First-principles data

molybdenum thermal ALD on the Mo(110) surface by alternating MoO2Cl2 and CO pulses (doses: 10 Pa for 2 s then 100 Pa for 10 s, with 5 s purges) was studied in a mean-field microkinetic model on rev-vdW-DF2 (worse than guessing on published processes) (remark: this model missed its lab check; saturation is unsure, as dense layers rebuild the surface; no growth of Mo; that may be false, as this functional puts deposition too far uphill), where its net Mo growth per cycle (200 °C) equals 0.00 atoms/nm².